{"compound": "CdLaCsTe₃", "space_group": "Cmcm", "method": "HSE06", "calculated maximum gap around the Fermi energy [eV]": 2.467, "calculated E_LUMO − E_HOMO [eV]": 2.467}
{"compound": "In₃CuLa", "space_group": "I4mm", "method": "GAM", "DOS near EF (about ±0.2 eV) [states/eV per atom]": 0.348}
{"compound": "Bi2CuO4", "space_group": "P4/ncc", "system": "Pt substituting for Cu, 1 in 4", "method": "r²SCAN", "remark": "not the ground state", "substitution energy [eV]": 0.48}
{"compound": "lanthanum yttrium oxide", "space_group": "C2/m", "method": "r²SCAN", "transverse elastic wave velocity in the polycrystal [km/s]": 2.765, "θD from the mean sound velocity [K]": 374.1}